Relaxed structures from a DFT study of the gas-phase protolysis Rh(CH2CHCHCH2)Cp + HCl → Rh(CH2CHCHCH2)Cl + CpH

They can include metastable forms and fragments. Learned potentials proposed many of the starting structures.

The products' complex (9 C, 1 Cl, 12 H and 1 Rh atoms, singlet), relaxed in ωB97X-D3(BJ):
23
pbc="F F F"
Rh 0.01 0.077 -0.288
C -1.531 1.254 -1.287
H -2.569 0.913 -1.243
H -1.109 1.34 -2.29
C -1.021 1.98 -0.196
H -1.646 2.204 0.672
C 0.396 2.198 -0.088
H 0.79 2.58 0.858
C 1.257 1.684 -1.075
H 0.982 1.663 -2.131
H 2.33 1.669 -0.87
C -0.925 -1.714 0.534
H -1.907 -2.065 0.212
C 0.36 -2.509 0.36
H 0.438 -3.36 1.067
C 1.308 -1.369 0.702
H 2.386 -1.402 0.536
C 0.688 -0.519 1.651
H 1.177 0.204 2.305
C -0.735 -0.739 1.544
H -1.509 -0.211 2.103
Cl 0.337 -1.008 -2.413
H 0.494 -2.873 -0.665
